Computed values

LDA predicts that wurtzite AlN alloyed with Ca and Hf at 8.33% and 8.33% of the cation sites, respectively ((0001)-oriented film at 0% biaxial strain, single Al40Ca4Hf4N48 special quasirandom structure) (remark: not checked against measurements) has an a lattice parameter of 3.185 Å and a lattice parameter c of 5.001 Å.

r2SCAN+rVV10 gives Sc-doped polar orthorhombic Hf0.75Zr0.25O2 (Pca2₁) with Sc on 6.25% of cation sites and charge-compensating vacancies on 1.56% of O sites (zero stress, one Hf23Zr7Sc2O63 special quasirandom structure (SQS)) a density of 9.101 g/cm³ and an effective phonon frequency of the polar modes of 310 1/cm.

r²SCAN predicts that an ordered alloy with Zn on 1 of 8 Al sites in AlN (P63mc) (wurtzite structure, neutral Al7ZnN8 cell of symmetry P3m1, in tension along [0001], other stresses relaxed) has a magnetic moment per 16-atom cell at 12.5% tensile strain of 1 Bohr magnetons, a magnetic moment per 16-atom cell at 15% tensile strain of 1 Bohr magnetons, a magnetic moment per 16-atom cell at 15.6% tensile strain of 1 Bohr magnetons and a magnetic moment per 16-atom cell at 15.9% tensile strain of 1 Bohr magnetons.

harmonic transition-state theory on optB88-vdW//rev-vdW-DF2 predicts that Al(CH3) + H → Al + CH4 (all species adsorbed on Ru(10-15)) (remark: the same calculation in rev-vdW-DF2 missed its lab check on barriers) has a lg(kf/s⁻¹) at 200 °C, site-normalised, unit coverages of -2.2, a lg(kf/s⁻¹) at 300 °C, site-normalised, unit coverages of 0.4, a lg(kf/s⁻¹) at 400 °C, site-normalised, unit coverages of 2.2 and a log10 of the reverse reaction rate per site in s⁻¹ at unit coverages and 300 °C of 2.4.